DFT results

Formula, Space group, System, Theory, Remark, Result
TaSn2Se6, #164, +3% biaxial strain in the (0001) plane, PBE+D3(BJ), -, lattice strain Δd/d_0 of the (0001) planes -2.281 %
3C-SiC, #216, "+3.6% uniaxial strain along [110], other dimensions held", Tersoff (force field), -, ΔE vs. the undeformed cell 20.76 meV per atom; tension-positive uniaxial stress 17.85 GPa
Cd4ZnHgTe6, #6, +2.25% uniaxial strain along [010], r2SCAN+D3(BJ), -, electron band mass 0.07 m_e
Fe2PCl, P4mm, -1% uniaxial strain along [110], r2SCAN+rVV10, -, net magnetic moment μ 1.29 μ_B/atom
Ti4In2SiO, #164, -, DFT (r2SCAN), -, DOS at the Fermi level 0.751 states/eV per atom
ordered Ge0.25Si0.75O2, #12, "+1% biaxial strain in the (001) plane, other dimensions held", DFT-PBEsol, -, hole effective mass m_h* harmonically averaged over directions 1.265 m_e; ΔE vs. the undeformed cell 3.458 meV per atom; average in-plane stress (tensile positive) 6.802 GPa
Mg3Cd3Zn2S8, C2/m, at 6 GPa, GLLB-SC, doubtful, electron band mass 0.31 m_e
ordered MoS1.5Se0.5, #156, -1% uniaxial strain along [0001], vdW-DF-cx, -, hole effective mass m_h* harmonically averaged over directions 0.777 m_e; ΔE vs. the undeformed cell 0.334 meV per atom; tension-positive uniaxial stress -0.628 GPa
ordered SnSe1.25S0.75, #8, +2% biaxial strain in the (010) plane, DFT (r2SCAN), -, electron band mass 0.34 m_e
Si3C5, Cm, -, GFN1-xTB (tight binding), doubtful: it relaxed to a cell whose proportions differ from the given one's by over 8%, volume 10.7 A^3/atom
Cs4CdPb3Br12, #229, +2.4% biaxial strain in the (001) plane, DFT-PBEsol, -, "theoretical direct gap E_g,dir 2.253 eV"
Na4RuIrO6, C2, -, vdW-DF-cx, -, net magnetic moment μ 0.25 μ_B/atom